Be in place of Ga at the 180° domain wall on (21-30) in wurtzite GaN, an IDB* with a kink every 2½ cells, whose step moves those kinks, charge -1, one defect per 87 Å² of wall
functional: PBEsol on r²SCAN+rVV10 geometries
remark: not checked against measurements; uncorrected for its images' field, which can attract the wall
barrier to the wall stepping through the defect in the more favorable direction: 1.057 eV
energy barrier for the domain wall to step through the defect in the harder direction: 1.058 eV
ΔE_barrier for the DW to pass the defect, overall, easier direction: 1.222 eV
overall DW propagation barrier across the defect site (harder direction): 1.222 eV